Computed values

bare W(110), reaction MoOCl4 → MoOCl3* + Cl* at a full inhibitor layer of butylphosphonic acid (bound by BuPO3H2 → PC4H10O3* + ½ H2; 5.4 per nm²), less one molecule per cell,, 1.48 nm² cell
functional: optB88-vdW//r²SCAN+rVV10
remark: not checked against measurements; a product has no bond to the surface, and might desorb; the inhibitors move aside, over an unknown barrier; the reference layer relaxed to a lower form
reaction energy with the products still adsorbed, referenced to the separated reactants: -2.61 eV

methylated a-SiO2 representing SiOCH, with surface densities of 2.8 nm⁻² for Si-CH3 and 1.4 nm⁻² for OH, bis(acetylacetonato)dicarbonylruthenium adsorbed on a full inhibitor layer of (dimethylamino)trimethylsilane (bound by SiMe3(NMe2) + H* → SiC3H9* + C2H7N; 0.7 per nm²), 1.45 nm² cell, gas at 10 Pa
functional: transition-state theory on HSE06-D3(BJ)//r²SCAN+rVV10
remark: not checked against measurements; one patch of a glass that a learned potential made; the slab may have a lower form; with estimated vibrations
log10(equilibrium coverage) of the molecularly adsorbed species at 250 °C, as a fraction of sites and with reactions neglected: -5.3

amorphous 1:3:2 indium-gallium-zinc oxide, O atom (bonded to 2 In and 1 Ga; to 3 In and 1 Ga without the defect; 2.39 Å from the defect) at an O vacancy (charge +2; the missing O was bonded to 2 In and 1 Zn; nearest metals In at 2.2 Å, In at 2.5 Å, Zn at 2.7 Å, Ga at 3.4 Å and Ga at 3.5 Å)
functional: LAK on r²SCAN geometries
remark: such values missed their lab check; a learned potential made the glass; includes a lasting rearrangement of the glass; the sign means little, as η is near 1
C_Q (e²qQ/h) of ¹⁷O: 3.82 MHz

low-density a-InGaZnO4 model with ρ = 5.53 g·cm⁻³, O atom (bonded to 1 Ga and 2 Zn; 3.55 Å from the defect) at interstitial H (charge +1; as a hydroxyl; nearest metals Ga at 2.3 Å, Zn at 2.6 Å, Zn at 2.9 Å, Zn at 3.6 Å and Zn at 3.6 Å)
functional: r2SCAN meta-GGA
remark: such values missed their lab check; a learned potential made the glass; includes a lasting rearrangement of the glass
C_Q (e²qQ/h) of ¹⁷O: 5.30 MHz
asymmetry parameter of the nuclear quadrupole interaction: 0.36

dihafnium sulfide (P6_3/mmc), r2SCAN structure
functional: r²SCAN + Boltzmann transport with a constant mean free path
remark: this method missed its lab check
ordinary RH at 295 K (H ∥ a, low-field limit, negative if electron-like): -15.7 ×10⁻¹⁰ m³/C
low-field ordinary RH (295 K, H ∥ c): 0.668 ×10⁻¹⁰ m³/C
directionally averaged low-field Hall coefficient R0 at T = 295 K: -10.2 ×10⁻¹⁰ m³/C

gas-phase reaction Al(CH3CH2CH2CH2)(CH3)2 → Al(C2H5)(CH3)2 + C2H4
functional: transition-state theory on PBE0-D3(BJ) with Lindemann falloff
remark: the same calculation in ωB97M-V missed its lab check on main-group rates
log10(k/s⁻¹) at 300 °C and 100 Pa N2: -1.7

the gas-phase dissociative electron attachment e⁻ + SiH3(OAc) → SiH2(OAc)⁻ + H
functional: PBE0-D3(BJ)//ωB97X-D3(BJ)
remark: not checked against measurements
thermochemical threshold at 0 K: 2.14 eV

SiMeCl3 adsorbed on Si(100)-(2×1), with one Cl on each dimer atom, coverage 0.85 per nm², intact
functional: ωB97M-V//r²SCAN+rVV10
remark: not checked against measurements
ΔE_ads (negative means binding): -0.34 eV

gaseous AlH2(Me-amd), 10 Pa in 100 Pa of N2, Me-amd: N,N'-dimethylacetamidinate
functional: unimolecular rate theory on ωB97M(2)//PBE0-D3(BJ)
remark: the same calculation in ωB97M-V missed its lab check on main-group rates
log10(k_tot/s⁻¹) for one-step unimolecular decomposition at 100 °C: -19.4
log10(k_tot/s⁻¹) for one-step unimolecular decomposition at 200 °C: -12.8
log10(k_tot/s⁻¹) for one-step unimolecular decomposition at 300 °C: -8.5
log10(k_tot/s⁻¹) for one-step unimolecular decomposition at 400 °C: -5.4
temperature at which the overall one-step unimolecular dissociation rate reaches 0.01 s⁻¹: 555 °C

oxygen-deficient Al-doped rutile TiO2 (2 Ti-site Al and 1 O vacancy in 16 f.u.), lowest arrangement found, (101) film at -2% biaxial strain, space group P1, the ideal rutile cell's axes, single domain at 0 K and fixed strain
functional: DFT-LDA
remark: the same calculation in r2SCAN+rVV10 missed its lab check; the rutile cell can't hold a distortion that may lower it; for one orientation of the dopants; the cell is polar, so this may be a frozen ferroelectric's response; undoped rutile TiO2 comes out much too soft
large-signal εr (E ⊥ film plane, ±1 MV/cm): 156
out-of-plane ΔP at 1 MV/cm (stiffer polarity): 13.19 μC/cm²
ESD (1 MV/cm, field normal to film, stiffer sense): 5.82 J/cm³

4H-silicon carbide (P6_3mc), C vacancy adjacent to N incorporated on the C sublattice, 4H polytype, charge 0, spin 1/2, on the hexagonal site of C and the quasi-cubic site of C, about Cs symmetry, nucleus: C with 4 Si at 1.87 to 1.90 Å, 1.88 Å from the atom with the most spin, mean of 2 alike
functional: r²SCAN on HSE06 geometries
Voronoi atomic spin population ρ: 0.069 electrons

amorphous In-Ga-Zn oxide (In:Ga:Zn = 2:2:1), Ga atom (bonded to 5 O at 1.86 to 2.06 Å) (the 3rd highest in coupling of 3 such), defect-free, quenched sample 5
functional: LAK on r²SCAN geometries
remark: such values missed their lab check; a learned potential made the glass; the sign means little, as η is near 1
C_Q (e²qQ/h) of ⁷¹Ga: -12.7 MHz